Calculated properties

We ran r²SCAN on an O atom (bonded to 1 In, 1 Ga and 1 Zn; 2.85 Å from the defect) at an O vacancy holding two H (charge +2; as one H on metal and a hydroxyl; the missing O was bonded to 1 In, 1 Ga and 1 Zn; nearest metals In at 2.0 Å, Ga at 2.0 Å, Zn at 2.5 Å, Zn at 2.9 Å and Ga at 2.9 Å) in a-InGaZnO$_{4}$ (cooling rate 3 K/ps) (remark: such values missed their lab check; a learned potential made the glass) and found that its ¹⁷O quadrupolar coupling constant C_Q is 5.29 MHz and its quadrupolar asymmetry parameter η$_{Q}$ is 0.38.